Computed values

Sn on Ga's site next to a vacancy of Zn in InGaZnO4 (P2/m) (Ga and Zn ordered in rows, charge 0, spin 1/2, about C1 symmetry, nucleus: In with 6 O at 2.13 to 2.21 Å, 2.2 Å from the atom with the most spin) was studied in PBEsol on HSE06 geometries (remark: this charge is never the stable one; the isotropic part lacks core polarization), where its isotropic ¹¹⁵In hyperfine coupling a equals -114 MHz and its axial ¹¹⁵In hyperfine coupling b (A∥ = a + 2b) equals -0.85 MHz.
Within DD-PBE0 on HSE06 geometries, a Ga-on-In substitution paired with an In vacancy defect (Ga(In)–Vac(In)) in bixbyite In₂O₃ (Ia-3, #206) (charge 0, spin 1/2, on the In site with 6 O at a mean 2.19 Å and the In site with 6 O at a mean 2.19 Å, about C1 symmetry, nucleus: In with 6 O at 2.09 to 2.49 Å, 2.49 Å from the atom with the most spin) (remark: the isotropic part lacks core polarization) is found to have an isotropic ¹¹⁵In hyperfine coupling a of -30.1 MHz and an axial ¹¹⁵In hyperfine coupling b (A∥ = a + 2b) of 0.65 MHz.
Within HSE06, the P self-interstitial (Pᵢ) in ZB InP (charge +2, spin 1/2, about C3v symmetry, nucleus: In with 5 P at 2.50 to 2.91 Å, 2.91 Å from the atom with the most spin, mean of 3 alike) (remark: this charge is never the stable one; the isotropic part lacks core polarization) is found to have an isotropic ¹¹⁵In hyperfine coupling a of 85.6 MHz and an axial ¹¹⁵In hyperfine coupling b (A∥ = a + 2b) of -1.58 MHz.